Computed values

## monoclinic AlGaO3(001) slab, 16.7 Å thick
DFT (PBEsol) results
surface energy: 1.32 J/m²